Simulation summary

Q: What does HSE06 give for Ti substituting for Si paired with H in an interstitial position in β-silicon nitride in P63/m, hexagonal (charge 0, spin 1/2, about Cs symmetry, nucleus: Ti with 5 N at 1.91 to 2.54 Å and 1 H at 2.32 Å, part of the defect and with the most spin)?
A: The net unpaired spin inside the atomic Voronoi polyhedron is 0.861 electrons, the s-orbital spin population in the atom's PAW sphere is 0.006 electrons, the p-orbital spin population in the atom's PAW sphere is 0.006 electrons and the d-orbital spin population in the atom's PAW sphere is 0.819 electrons.

Q: What does PBEsol on HSE06 geometries give for interstitial H next to interstitial H in monoclinic HfO2 in P21/c (charge +1, spin 1/2, about C1 symmetry, nucleus: Hf with 7 O at 2.10 to 2.23 Å and 1 H at 2.37 Å, with the most spin) (remark: this charge is never the stable one)?
A: The net unpaired spin inside the atomic Voronoi polyhedron is 0.231 electrons.

Q: What does DD-PBE0 on HSE06 geometries give for Au on Si's site next to interstitial F in diamond cubic Si in Fd-3m (charge +1, spin 1/2, about Cs symmetry, nucleus: Si with 4 Si at 2.34 to 2.36 Å, 5.79 Å from the atom with the most spin)?
A: The net unpaired spin inside the atomic Voronoi polyhedron is 0.019 electrons.

Q: What does PBEsol on HSE06 geometries give for Ti in an interstitial position in 4H-silicon carbide (4H polytype, charge +3, spin 1/2, about Cs symmetry, nucleus: Si with 4 C at 1.84 to 1.97 Å and 1 Ti at 2.54 Å, 2.54 Å from the atom with the most spin) (remark: a mean over unlike nuclei or directions)?
A: The net unpaired spin inside the atomic Voronoi polyhedron is 0.026 electrons.

Task: estimate the PBEsol on HSE06 geometries result for Al substituting for Si paired with Cu in an interstitial position in alpha-quartz silica in P3221, trigonal (charge +1, spin 1/2, about C1 symmetry, nucleus: Cu with 3 O at 1.86 to 1.99 Å, part of the defect and with the most spin).
Answer: net unpaired spin inside the atomic Voronoi polyhedron 0.602 electrons